Mg2ZnBN3 [P63/mmc], neutral B-site vacancy, 42-atom cell / HSE06 hybrid DFT / calculated ε(lowest unoccupied) − ε(highest occupied) 1.438 eV / total magnetic moment per cell 1 μ_B / largest atomic spin magnetic moment 0.300 μ_B
Pt2Pd3Cu [P4/mmm], (110) surface plane, 5.8 Å film / vdW-DF3-opt2 (remark: doubtful: it includes the strain energy of another functional's geometry) / γ_surf 2.04 J m-2
PbFCl-type NdSF, (001) surface plane, 20.4 Å film / r2SCAN meta-GGA / largest atomic spin magnetic moment 2.991 μ_B
Mn2CoAl2B2 [Cmmm], (100) surface plane, 5.7 Å film / r2SCAN meta-GGA / mean nearest-neighbor separation 2.117 Å / closest atom–atom distance 1.753 Å
Ga5AlN3P3 [Cm], neutral Ga-site vacancy (next to 1 N), 36-atom cell, from the pure elements / r2SCAN+rVV10 / formation energy 3.57 eV
Hf3Ge2 [P4/mbm], Ti substituting for Ge, 1 in 12 / r2SCAN+SOC / density of electronic states g(E) within roughly 0.4 eV on either side of the Fermi level 0.612 states/eV per atom
RuSeTe [P21/c], (100) surface plane, 12.3 Å film / HSE06 hybrid DFT / mean nearest-neighbor separation 2.471 Å / slab thickness between the outermost nuclei 10.43 Å / closest atom–atom distance 2.348 Å
Mg2PdSn2 [I41/amd], (001) surface plane, 19.6 Å film / vdW-DF2 (remark: doubtful: it includes the strain energy of another functional's geometry) / γ_surf 0.25 J m-2
Zr2PdAl3 [P63/mmc] / HISS / density of electronic states g(E) within roughly 0.4 eV on either side of the Fermi level 0.627 states/eV per atom
Cu4Mg2SiGeSe4S4 [Amm2] / HSE06 hybrid DFT / mean bond length at the Se site for 4-fold coordination 2.445 Å
Mg3Pb3P2TeO14 [P321], Si at the P position, 1 in 4 / MACE-MPA-0 (machine-learned potential) / substitutional energy 0.73 eV
Zr6FeCo5 [Cmmm] / PET-OMat-S (machine-learned potential) / lowest optical phonon frequency at Γ (imaginary shown as negative) 89.05 1/cm
CuIn3P2S2 [P-4m2], Bi at the S position, 1 in 8 / r2SCAN meta-GGA (remark: doubtful) / total magnetic moment per cell 0.333 μ_B / largest atomic spin magnetic moment 0.068 μ_B
Sn4Ge4Se5Te3 [Pm] / MS1 / calculated minimum direct band gap 0.653 eV
Rh4Ni5, (100) slab, about 8 Å thick ({110} on the underlying cubic axes), with Co for the outermost Ni / GGA-PBEsol / electron work function 4.45 eV
Ti3Nb3GeSi2 [P-62m] / HSE06 hybrid DFT / bulk elastic modulus 182 GPa